Simulation summary

rutile tin(IV) oxide, zinc substitutional on tin, net spin 3 μB at charge +1 and 2 μB at charge 0 / HISS (remark: the same atoms are lower as another defect; from an extrapolated curve; such barriers missed their lab check, and real ones can be far lower) / height of the crossing point above the initial-state minimum in the configuration coordinate diagram, electron capture at q = +1: 0.48 eV